At the DFT (r2SCAN) level, Fe2Al3Ga (C2) (on the lattice of Ru2Al3Ga) shows a Debye temperature from elastic constants of 504.7 K.